Simulation summary

| formula | theory | remark | log10 of an upper bound on the rate constant in s⁻¹ (300 °C, in 100 Pa of N2) |
|---|---|---|---|
| the gas-phase reaction CH3C(CH3)NCHCH2 → CH3C(CH3)N + CH2CH | a collision-limit estimate on ωB97M-V//PBE0-D3(BJ) with Lindemann falloff | not checked against measurements | -13.7 |
| gas-phase reaction Rh2Cl2(CO)4 → Rh2Cl2(CO)3 + CO | a collision-limit estimate on PBE0-D3(BJ) with Lindemann falloff | not checked against measurements | -2.0 |